Calculations on orthorhombic PdNiGe₂ (space group Pmn2₁) with PW91 yield an electronic DOS in a window of about ±0.2 eV centered on the Fermi energy of 0.332 states/eV per atom.
Calculations on a (11-20)-oriented surface of O3-NaRhO₂ (4.7 Å thick layer) with GGA-PBEsol yield a specific surface energy of 1.85 J/m².
With LAK, we obtain for the point defect N_O (site 4 of 5) in monoclinic SiO₂ (space group C2) (substituted fraction x = 1/16) a total spin magnetic moment of the cell of 1 μ_B and a largest atomic spin magnetic moment of 0.595 μ_B.
With LDA, we obtain for CdZn4Se5 (space group I-4m2) an enthalpy of formation of -0.63 eV atom⁻¹.
With GGA-PBE, we obtain for a (11-20)-oriented surface of hexagonal FeSb (space group P6₃/mmc) (8.0 Å thick layer) a specific surface energy of 1.16 J/m².
With PET-OMat-S (machine-learned potential), we obtain for a (11-20)-oriented surface of trigonal Si₂CGe (space group P3m1) (3.5 Å thick layer) a specific surface energy of 0.64 J/m².
Calculations on cubic InP (space group F-43m) with GFN1-xTB (tight binding) yield a polycrystalline longitudinal sound velocity of 4.733 km/s, a S-wave velocity of the polycrystalline material of 2.359 km/s and a Debye temperature from elastic constants of 263.8 K. In the lab, it shows a longitudinal speed of sound of 5.13 km/s (zincblende, 300 K), a transverse speed of sound of 3.1 km/s (zincblende, 300 K) and a Debye temperature of 321 K (zincblende, 0 K).
With LDA, we obtain for orthorhombic TiCoSi₄ (space group Amm2) (remark: doubtful: it includes the strain energy of another functional's geometry) an enthalpy of formation of -0.37 eV atom⁻¹.